Calculated properties

r²SCAN+rVV10 gives the WC-type MoP(101̄0)/CsCl-type YbIn(110) interface a work of separation (WoS) of 2.51 J/m², a shortest film–substrate distance of 2.73 Å and a work function of MoP minus that of YbIn of 1.73 eV.
r²SCAN+rVV10 predicts that the orthorhombic GeS(001)/cubic Ge(111) interface has a work of separation (WoS) of 0.75 J/m², a shortest film–substrate distance of 2.47 Å and an interface dipole potential step ΔV of -0.57 eV.
r²SCAN+rVV10 predicts that the tetragonal TiAl(110)/cubic LaAlO₃(110) interface (remark: this method failed a lab check: work of separation) has a work of separation (WoS) of 1.58 J/m².
r²SCAN+rVV10 gives the tetragonal Nb₃B₂(100)/tetragonal NbP(101) interface a work of separation (WoS) of 4.79 J/m², a shortest film–substrate distance of 2.35 Å and a work function of Nb₃B₂ minus that of NbP of -0.59 eV.